DFT results

HSE06 on r²SCAN geometries run on amorphous indium zinc oxide with an atomic In:Zn ratio of 1:2, O atom (bonded to 2 In and 2 Zn; 3.58 Å from the defect) at an O vacancy holding one H (charge -1; as H on metal; the missing O was bonded to 1 In and 2 Zn; nearest metals Zn at 1.8 Å, Zn at 2.0 Å, In at 2.2 Å, In at 3.2 Å and Zn at 3.3 Å) (remark: such values missed their lab check; a learned potential made the glass; it may ionize in a larger cell; metals trap two of the electrons, and in HSE06 such forms are almost never as stable as charge +1) finished: ¹⁷O QCC (C_Q) = 5.14 MHz
LAK on r²SCAN geometries run on amorphous indium zinc oxide with an atomic In:Zn ratio of 2:1, O atom (bonded to 4 In at 2.04 to 2.42 Å), sample 2, generated by quenching, no defect introduced (remark: such values missed their lab check; a learned potential made the glass) finished: ¹⁷O QCC (C_Q) = -1.82 MHz
HSE06 on r²SCAN geometries run on a-InGaZnO4 at a low density of 5.53 g/cm³, O atom (neighbours Ga at 1.91 Å (which has 5 O), In at 2.22 Å (5 O), In at 2.24 Å (5 O), In at 2.26 Å (5 O); 2.45 Å from the defect) at an O vacancy holding one H (charge +1; as H on metal; the missing O was bonded to 3 In and 1 Ga; nearest metals Ga at 1.9 Å, In at 2.5 Å, In at 2.5 Å, In at 2.6 Å and Ga at 3.3 Å) (remark: such values missed their lab check; a learned potential made the glass; the sign means little, as η is near 1) finished: ¹⁷O QCC (C_Q) = 1.03 MHz, asymmetry parameter of the nuclear quadrupole interaction = 0.99
LAK on r²SCAN geometries run on amorphous oxide with a metal composition of In:Ga:Zn = 2:1:1, O atom (bonded to 3 In and 1 Zn; 3.21 Å from the defect) at an O vacancy holding one H (charge +1; as H on metal; the missing O was bonded to 3 In and 1 Zn; nearest metals Zn at 1.9 Å, In at 2.2 Å, In at 2.4 Å, In at 2.6 Å and In at 3.5 Å) (remark: such values missed their lab check; a learned potential made the glass; the sign means little, as η is near 1) finished: ¹⁷O QCC (C_Q) = -2.19 MHz
LAK on r²SCAN geometries run on amorphous oxide with a metal composition of In:Ga:Zn = 3:1:2, O atom (bonded to 2 In and 1 Zn; to 3 In and 1 Zn without the defect; 2.50 Å from the defect) at an O vacancy holding one H (charge +1; as H on metal; the missing O was bonded to 3 In; nearest metals In at 2.1 Å, In at 2.2 Å, In at 2.6 Å, Zn at 3.3 Å and Zn at 3.5 Å) (remark: such values missed their lab check; a learned potential made the glass) finished: ¹⁷O QCC (C_Q) = 5.27 MHz
HSE06 on r²SCAN geometries run on amorphous indium zinc oxide with an atomic In:Zn ratio of 1:3, O atom (bonded to 2 In and 2 Zn; 3.81 Å from the defect) at an O vacancy (charge 0; the missing O was bonded to 2 In and 2 Zn; nearest metals Zn at 1.6 Å, In at 2.0 Å, Zn at 2.2 Å, In at 2.6 Å and Zn at 2.7 Å) (remark: such values missed their lab check; a learned potential made the glass; it may ionize in a larger cell) finished: ¹⁷O QCC (C_Q) = 2.20 MHz
r2SCAN meta-GGA run on amorphous oxide with a metal composition of In:Ga:Zn = 4:1:1, O atom (bonded to 2 In and 2 Zn; 3.39 Å from the defect) at interstitial H (charge -1; as H on metal; nearest metals Zn at 1.7 Å, In at 2.1 Å, Ga at 2.2 Å, In at 3.2 Å and In at 3.7 Å) (remark: such values missed their lab check; a learned potential made the glass; usually not the lowest form at this charge; includes a lasting rearrangement of the glass) finished: ¹⁷O QCC (C_Q) = -1.24 MHz, asymmetry parameter of the nuclear quadrupole interaction = 0.30
LAK on r²SCAN geometries run on amorphous In-Ga-Zn oxide (In:Ga:Zn = 1:1:4), O atom (bonded to 1 Ga and 3 Zn at 1.86 to 2.09 Å), defect-free, quenched sample 4 (remark: such values missed their lab check; a learned potential made the glass) finished: ¹⁷O QCC (C_Q) = -3.08 MHz
r2SCAN meta-GGA run on amorphous oxide with a metal composition of In:Ga:Zn = 1:2:1, O atom (bonded to 2 Ga and 2 Zn; 3.65 Å from the defect) at an O vacancy holding one H (charge -1; as H on metal; the missing O was bonded to 1 In, 2 Ga and 1 Zn; nearest metals Ga at 1.8 Å, In at 2.0 Å, In at 2.2 Å, Zn at 2.5 Å and In at 3.2 Å) (remark: such values missed their lab check; a learned potential made the glass; the structure isn't a minimum in HSE06; metals trap two of the electrons, and in HSE06 such forms are almost never as stable as charge +1; the sign means little, as η is near 1) finished: ¹⁷O QCC (C_Q) = 3.73 MHz, asymmetry parameter of the nuclear quadrupole interaction = 0.91
LAK on r²SCAN geometries run on amorphous oxide with a metal composition of In:Ga:Zn = 4:2:3, O atom (bonded to 2 In, 1 Ga and 1 Zn; to 1 In, 1 Ga and 1 Zn without the defect; 2.85 Å from the defect) at interstitial H (charge -1; as H on metal; nearest metals In at 1.8 Å, Ga at 2.3 Å, Ga at 2.7 Å, Zn at 2.8 Å and Zn at 3.0 Å) (remark: such values missed their lab check; a learned potential made the glass; usually not the lowest form at this charge) finished: ¹⁷O QCC (C_Q) = -2.67 MHz
r2SCAN meta-GGA run on In2O3 with an amorphous structure, O atom (neighbours In at 2.05 Å (which has 5 O), In at 2.09 Å (5 O), In at 2.17 Å (5 O); 2.78 Å from the defect) at an O vacancy (charge +2; the missing O was bonded to 4 In; nearest metals In at 2.1 Å, In at 2.2 Å, In at 2.9 Å, In at 3.0 Å and In at 3.9 Å) (remark: such values missed their lab check; a learned potential made the glass) finished: ¹⁷O QCC (C_Q) = 3.44 MHz, asymmetry parameter of the nuclear quadrupole interaction = 0.10
HSE06 on r²SCAN geometries run on amorphous In-Ga oxide (In:Ga = 1:1), O atom (bonded to 2 In and 2 Ga at 1.90 to 2.45 Å), defect-free, quenched sample 2 (remark: such values missed their lab check; a learned potential made the glass) finished: ¹⁷O QCC (C_Q) = -3.20 MHz
HSE06 on r²SCAN geometries run on amorphous oxide with a metal composition of In:Ga:Zn = 5:1:3, O atom (neighbours Zn at 1.86 Å (which has 3 O), Zn at 2.03 Å (5 O), In at 2.18 Å (6 O), In at 2.22 Å (6 O); 3.01 Å from the defect) at an O vacancy holding one H (charge +1; as H on metal; the missing O was bonded to 1 Ga and 2 Zn; nearest metals Ga at 1.9 Å, Zn at 2.0 Å, Zn at 2.3 Å, In at 3.0 Å and Ga at 3.4 Å) (remark: such values missed their lab check; a learned potential made the glass; the sign means little, as η is near 1) finished: ¹⁷O QCC (C_Q) = 2.97 MHz, asymmetry parameter of the nuclear quadrupole interaction = 0.89
LAK on r²SCAN geometries run on amorphous In-Ga-Zn oxide (In:Ga:Zn = 10:1:1), O atom (bonded to 3 In and 1 Ga; 3.32 Å from the defect) at interstitial H (charge -1; as H on metal; nearest metals In at 1.8 Å, In at 2.7 Å, In at 2.7 Å, In at 3.1 Å and In at 3.1 Å) (remark: such values missed their lab check; a learned potential made the glass; usually not the lowest form at this charge) finished: ¹⁷O QCC (C_Q) = 2.03 MHz
LAK on r²SCAN geometries run on amorphous oxide with a metal composition of In:Ga:Zn = 1:3:2, O atom (bonded to 2 In and 2 Zn; 3.11 Å from the defect) at interstitial H (charge +1; as a hydroxyl; nearest metals Zn at 2.4 Å, Zn at 2.5 Å, In at 2.6 Å, Ga at 2.6 Å and In at 2.7 Å) (remark: such values missed their lab check; a learned potential made the glass) finished: ¹⁷O QCC (C_Q) = 1.66 MHz
HSE06 on r²SCAN geometries run on amorphous oxide with a metal composition of In:Ga:Zn = 1:4:1, O atom (bonded to 1 In and 2 Ga; 3.43 Å from the defect) at an O vacancy holding two H (charge +2; as one H on metal and a hydroxyl; the missing O was bonded to 3 Ga; nearest metals Ga at 1.8 Å, Ga at 2.4 Å, Ga at 2.8 Å, Ga at 2.9 Å and Ga at 3.1 Å) (remark: such values missed their lab check; a learned potential made the glass; the sign means little, as η is near 1) finished: ¹⁷O QCC (C_Q) = 4.60 MHz